DFT results

C7H4N4S [P21/c]
functional: r2SCAN+rVV10 shifted to the HSE06 gap
refractive index at 589 nm (at 40° from a): 1.54
refractive index at 589 nm (at 41° from c): 2.20
refractive index at 589 nm (along b): 2.22

As3 O9 Y1 [Cc]
functional: r2SCAN shifted to the HSE06 gap
refractive index at 589 nm (along b): 1.66
refractive index at 589 nm (nearly perpendicular to the ab plane): 1.67
refractive index at 589 nm (at 3° from a): 1.68

K2SnAsH [P21/m]
functional: r2SCAN+rVV10 shifted to the HSE06 gap
refractive index at 589 nm (at 46° from c): 2.36
refractive index at 589 nm (at 33° from a): 2.80
refractive index at 589 nm (along b): 3.48

Li4 Mn1 S7 Si2 [Cc]
functional: r2SCAN shifted to the HSE06 gap
refractive index at 589 nm (at 22° from c): 2.08
refractive index at 589 nm (along b): 2.10
refractive index at 589 nm (at 27° from a): 2.11

InGaO3 [R-3]
functional: r2SCAN shifted to the HSE06 gap
refractive index at 589 nm (across c): 2.03
refractive index at 589 nm (along c): 2.01

InHfSbO6 [P-31c]
functional: r2SCAN shifted to the HSE06 gap
refractive index at 589 nm (across c): 2.05
refractive index at 589 nm (along c): 1.94

Cl6 Np1 Sn1 [R3̄]
functional: r2SCAN+rVV10 shifted to the HSE06 gap
refractive index at 589 nm (across c): 2.16
refractive index at 589 nm (along c): 2.20

Cl2 Cr1 F2 In2 [P1̄]
functional: r2SCAN+U+rVV10 shifted to the HSE06 gap
refractive index at 589 nm (at 39° from c): 2.15
refractive index at 589 nm (at 26° from b): 2.21
refractive index at 589 nm (at 9° from a): 2.29

silver oxide (Ag₂O) [Cmcm]
functional: r2SCAN shifted to the HSE06 gap
refractive index at 589 nm (along a): 3.54
refractive index at 589 nm (along b): 3.36
refractive index at 589 nm (along c): 3.23
experiment: Ag2O (Pn-3m): refractive index 2.7

Ca1 H6 N3 Rb1 [C2/c]
functional: r2SCAN shifted to the HSE06 gap
refractive index at 589 nm (perpendicular to the bc plane): 1.63
refractive index at 589 nm (along b): 1.64
refractive index at 589 nm (along c): 1.70

Nd4Ge3S12 [R3c]
functional: r2SCAN shifted to the HSE06 gap
refractive index at 589 nm (across c): 2.69
refractive index at 589 nm (along c): 2.70

Ba4 La1 O12 Ru3 [Cm]
functional: r2SCAN shifted to the HSE06 gap
refractive index at 589 nm (along a): 2.57
refractive index at 589 nm (along b): 2.56
refractive index at 589 nm (perpendicular to the ab plane): 4.30

Nb1 P2 Se6 [P1]
functional: r2SCAN+rVV10 shifted to the HSE06 gap
refractive index at 589 nm (at 53° from c): 3.31
refractive index at 589 nm (at 31° from b): 3.81
refractive index at 589 nm (at 24° from a): 3.84

potassium pentasulfide (K₂S₅) [P2₁2₁2₁]
functional: r2SCAN+rVV10 shifted to the HSE06 gap
refractive index at 589 nm (along a): 2.35
refractive index at 589 nm (along b): 2.24
refractive index at 589 nm (along c): 2.25

Ca2 Na3 O6 Pu1 [C2/m]
functional: r2SCAN shifted to the HSE06 gap
refractive index at 589 nm (perpendicular to the ab plane): 1.81
refractive index at 589 nm (along b): 1.88
refractive index at 589 nm (at 3° from a): 1.89

La2 O18 Te6 W1 [P3c1]
functional: r2SCAN+rVV10 shifted to the HSE06 gap
refractive index at 589 nm (across c): 2.25
refractive index at 589 nm (along c): 2.17